In4AlN4Sb (#160) | PBEsol | electronic DOS in a window of about ±0.2 eV centered on the Fermi energy 0.140 states/eV per atom
Ni4Ag5Cu (#123) | EAM (force field) | mean atomic volume 14.6 Å3/atom
YbFCl (#129), external pressure of 6 GPa | SCAN (remark: 4f levels left out) | theoretical band-gap energy 6.25 eV
TaCoSi (#216) | HSE12 | lowest photon energy hν with α ≥ 10 μm⁻¹ 2.627 eV | reflectance R at λ = 589 nm 41.93 % | 589 nm refractive index 4.675 | extinction coefficient κ (λ = 589 nm) 0.000 | 193 nm refractive index 2.149 | extinction coefficient κ (λ = 193 nm) 2.682
RhSn2 (#225) | PET-OMat-S (machine-learned potential) (remark: without LO-TO splitting) | highest-frequency Γ mode without LO–TO splitting 148 cm⁻¹
IrNi2Si6 (#139) | MACE-MPA-0 (machine-learned potential) | mean atomic volume 14.2 Å3/atom
La3BiSe2 (P-3m1), +0.5% biaxial strain in the (0001) plane | r²SCAN | electronic DOS in a window of about ±0.2 eV centered on the Fermi energy 0.487 states/eV per atom | E_strained − E_unstrained 0.444 meV atom⁻¹ | avg. in-plane stress (+ = tension) 0.454 GPa
C7H6N4S (P-1) | vdW-DF-C09 (remark: doubtful: it includes the strain energy of another functional's geometry) | formation energy 0.11 eV/atom